Computed values

L21 AlTiCu₂ / r²SCAN / bulk modulus: 150 GPa
Zn₃PdSr₄ (space group Pmm2) / r²SCAN / bulk modulus: 28 GPa
Rb₂Ga₂B₂P₄O₁₈H₂ (space group P1̄) / r²SCAN / bulk modulus: 77 GPa
Co5Ir2 (space group C2/m) / r²SCAN / bulk modulus: 226 GPa
β-VTeO4 (space group P21/c) / r2SCAN+U / bulk modulus: 37 GPa
Al5As3Se3 (space group Pmm2) / r²SCAN / bulk modulus: 53 GPa
ZnPt₄La₂Si₃ (space group P4̄m2) / r²SCAN / bulk modulus: 147 GPa
TcBi₂₃Te₂₄Se₂₄ (space group Cm) / r²SCAN / bulk modulus: 18 GPa
Al₃La₉N₂ (space group P3̄m1) / r²SCAN / bulk modulus: 48 GPa
AlPdO₂ (space group R3̄m) / r²SCAN / bulk modulus: 207 GPa
HfTa2AlC2 (space group P63/mmc) / r²SCAN / bulk modulus: 216 GPa
GaCo₄Fe (space group P3m1) / r²SCAN / bulk modulus: 186 GPa